Computed values

La₆As₂SbBi₃ [No. 12] (+1% (010) biaxial strain) was studied in r2SCAN, where its volume equals 35 Å³/atom.